## NiSi2 (Fm-3m, no. 225), gallium diffusion via vacancies, Si-substitutional, in a pair with V_Si, rich limits at Δμ_i = 0 or zero vacancy formation energy, whichever is reached first, without other compounds
RPBE on r2SCAN geometries results
remark: the same calculation in r2SCAN missed its lab check; an upper bound; diffusion in real samples may be far faster
activation energy of diffusion with equilibrium vacancies, Ni-rich: 1.39 eV
activation energy of diffusion with equilibrium vacancies, Si-rich: 1.86 eV

## gallium vacancy near the heterointerface of pseudomorphic In0.5Ga0.5As grown on InP(001), In0.5Ga0.5As side of interface 1, depth 5.2 Å, 4 As first neighbours
HSE06 hybrid DFT results
remark: one site in one model; the defect moves or rebonds away from this site
net spin moment, q = +1: 0.00 μB
minimum As–As distance across the vacancy (q = +1): 2.48 Å

## c-CeO2(100) (fluorite, Fm-3m, free-standing slab, 6 cation layers), each face with 1 extra O in peroxide form per 29 Å² surface cell
r2SCAN+rVV10 results
remark: not checked against measurements; the k-mesh can miss a band edge
electron affinity (EA) based on the bulk conduction band edge, averaged over the top and bottom surfaces: 5.68 eV

## HfSiO4 (I41/amd), P on Si's site next to Ti on Hf's site, charge -3, spin 1, about C1 symmetry, nucleus: Hf with 8 O at 2.11 to 2.35 Å, 3.55 Å from the atom with the most spin
HSE06 hybrid DFT results
Voronoi atomic spin population ρ: 0.005 electrons
d-projected spin magnetization within the atom's PAW sphere: 0.004 electrons

## Ru(0001)-(2×2)-O (hcp hollow, 1/4 ML), band of the Ru-O stretch of O bonded to four Ru (one mode per cell) at the reacting site after the step RuCp2 → Ru(C5H5)* + C5H5*, cell area 1.0 nm²
rev-vdW-DF2 results
remark: not checked against measurements; another conformer than in r2SCAN+rVV10; the product may have lower forms
IR intensity per cell with the field normal to the surface: 0.0 km/mol

## HfC (Fm-3m), Ge migration by the vacancy mechanism, on Hf's site, paired with a vacancy of Hf
r2SCAN meta-GGA results
remark: not checked against measurements; activation energies built on it missed their lab check
3D migration barrier: 5.09 eV
energy of the highest solute–vacancy exchange transition state above the lowest-energy solute–vacancy pair: 1.83 eV

## bare amorphous Al2O3 substrate, C atom (in C2H3O2; bonded to 2 O and C) of reacted acetic acid (split into C2H3O2 (on Al) and H (on O)), adsorbate coverage of 0.90 per nm²
r2SCAN ΔSCF on r2SCAN+rVV10 geometries results
remark: not checked against measurements; one small patch, and a learned potential made the glass; other products may be lower; less sure, as electrons probably drifted into a level that the hole pulls down
C 1s core-electron binding energy shift (ΔCEBE) relative to C bound to 2 O and C in an isolated AcOH molecule: -0.69 eV
C 1s BE shift due to final-state effects (ref. C bound to 2 O and C in AcOH vapour): -1.17 eV

## oxygen vacancy with an added fluorine atom near the interface of Al2O3 deposited on GaN(0001), interface 1, GaN (0001) (Ga face)/amorphous Al2O3, d = 2.7 Å into the Al2O3
r2SCAN meta-GGA results
remark: one site in one model; shallow levels aren't counted
stable charge state q for E_F anywhere in the GaN band gap: 1 e

## TiSi2(001) (Strukturbericht C54, clean surface), surface Ti atom (bonded to 8 Si, and to F of the adsorbate; 0.1 Å above the adsorbate-free surface's top heavy atom) beside reacted SiMe3F (split into C3H9Si (on Si and Ti) and F (on Ti)), adsorbate coverage of 0.64 per nm²
r2SCAN+rVV10 results
remark: the thin slab distorts; the surface is metastable, as it has a lower form; other products may be lower
min. Ti-Si bond distance: 2.66 Å
longest Ti–Si bond length: 2.95 Å
Ti–F(ads) bond length: 1.81 Å

## rock salt AlN with Ga on 16.7% of the cation sites and Y on 16.7% of the cation sites, stress-free, one quasi-random Al32Ga8Y8N48 cell
r2SCAN+rVV10 results
effective coordination number of nitrogen: 5.4
average length of bonds to N: 2.089 Å

## In-Ga-O in the amorphous phase (In:Ga at. ratio 3:1), In atom (bonded to 7 O; 3.30 Å from the defect) at interstitial H (charge -1; as H on metal; nearest metals In at 1.7 Å, In at 2.0 Å, In at 3.0 Å, In at 3.3 Å and In at 3.4 Å)
r2SCAN meta-GGA results
remark: such values missed their lab check, which had only other elements; a learned potential made the glass; usually not the lowest form at this charge
¹¹⁵In quadrupolar coupling constant C_Q: -174 MHz
EFG tensor asymmetry: 0.58

## hydroxylated MgO(111), with 13.1 bridging OH per nm², reaction O-H* + O-Mg(OH)* → (O)2Mg* + H2O (condensation; following O-H* + MgCp2 → O-Mg(C5H5)* + CpH and then O-Mg(C5H5)* + H2O → O-Mg(OH)* + CpH; the grafted Mg is bonded to one O and two OH of the surface), 0.91 nm² cell
HSE06-D3(BJ)//r2SCAN+rVV10 results
remark: not checked against measurements; other bonds change too
reaction energy to the separated products: 2.38 eV

## ordered Hf0.5Zr0.5O2 (Pc, no. 7), W_Hf–Y_Zr complex, polar orthorhombic phase, Hf/Zr in alternating (001) planes, q = -1, S = 1, approx. C1 symmetry
r2SCAN on HSE06 geometries results
total spin population on the Hf atoms: 0.03 electrons
total spin population on the O atoms: 0.43 electrons
total spin population on the W atoms: 1.46 electrons
total spin population on the Y atoms: 0.00 electrons
total spin population on the Zr atoms: 0.07 electrons

## amorphous oxide with a metal composition of In:Ga:Zn = 1:3:2, Ga atom (bonded to 4 O at 1.83 to 1.89 Å), no defects, quench #6
r2SCAN meta-GGA results
remark: such values missed their lab check; a learned potential made the glass; the sign means little, as η is near 1
gallium-71 quadrupolar coupling C_Q: -13.7 MHz
EFG tensor asymmetry: 0.98

## R3c LiNbO3 with a 180° domain wall on (11-20), Y domain wall, ε_xx = ε_yy = -3% with z along the polar axis
r2SCAN+rVV10 results
domain wall width 2ξ from a tanh fit: 2.5 Å

## monoclinic ZrO2, Ga_Zr–Nb_Zr complex, charge -1, spin 1/2, about C1 symmetry, nucleus: O with 3 Zr at 2.15 to 2.27 Å and 1 Nb at 2.19 Å, 2.19 Å from the atom with the most spin
HSE06 hybrid DFT results
¹⁷O Fermi contact term: 1.47 MHz
¹⁷O dipolar hyperfine coupling T (A∥ = a_iso + 2T): -3.85 MHz
nuclear quadrupole coupling constant of ¹⁷O: -1.11 MHz
asymmetry parameter of the electric-field-gradient (EFG) tensor: 0.12
Voronoi atomic spin population ρ: 0.036 electrons
local p-channel spin population (PAW-sphere projection): 0.008 electrons